First-principles data

crystal & case & functional & remark & gas-phase electronic energy term in the Gibbs free energy barrier ΔG‡ at 25 °C [kJ mol⁻¹] & continuum solvation component of the Gibbs free energy barrier at 25 °C [kJ mol⁻¹] & contribution of the zero-point energy change to the free energy of activation at 25 °C [kJ mol⁻¹] & thermal enthalpy term in the activation free energy at 25 °C [kJ mol⁻¹] & entropy term (-TΔS) of the free energy barrier at 25 °C [kJ mol⁻¹] \\
\hline
Si–Si bond rupture in aqueous medium with NH3 as the etching species (silicon represented by the cluster Si(SiH3)F2–SiH3) & 3 added explicit waters, c(etchant) = 1 mol/L, along the associative path & ωB97M-V/SMD//B3LYP-D4 & this method missed its lab check & 76.5 & 31.3 & -3.7 & -3.1 & 6.6 \\